{"formula": "SrNi4P6", "sg": "C2/c", "xc": "r2SCAN", "E_hull [meV/atom]": 82, "cohesive energy of the solid [eV/atom]": 4.27, "ρ [g/cm3]": 5.19}
{"formula": "TiNbMn₂", "sg": "No. 123", "xc": "r2SCAN", "magnetization [T]": 0.13, "P(EF) [%]": -45}